Computed values

Crystal, Space group, System, Method, Calculated band-gap energy [eV]
Co2Te, Cmcm, -, r2SCAN+rVV10, 0.0
ordered NbMo₂.₅W₂.₅, No. 13, ε_biax = +0.5% in the (001) plane, r2SCAN meta-GGA, 0.0
Ge2 Hf1 Ta2, No. 127, -, HSEsol+SOC, 0.0
C14H18Ag2Cl4N2, C2/m, +3% biaxial strain in the (001) plane, HSE06+D3, 1.7